First-principles data

Pd1 Se3 Sn1 Te1 in #4 / HSE06 (remark: doubtful: it includes the strain energy of another functional's geometry) / E$_{mix}$ (ref. PdSnSe$_4$ and PdSnTe$_4$, both P21/c): -28.20 meV atom⁻¹